compound & space group & case & method & result \\
\hline
BiSe2 & No. 12 & - & r2SCAN+rVV10 & E_exfol 21.2 meV/Å^2; energy of exfoliation 120 meV atom⁻¹; interlayer binding energy without relaxation of the isolated layer 25.4 meV/Å^2 \\
ZnBeGe2N4 & I-4 & Zn vacancy & DD-RSH-CAM & E(3+/4+) - E_VBM 0.56 eV; E_CBM - E(3+/4+) 3.80 eV; E(2+/3+) - E_VBM 0.58 eV; E_CBM - E(2+/3+) 3.78 eV; E(0/2+) - E_VBM 0.71 eV; E_CBM - E(0/2+) 3.65 eV \\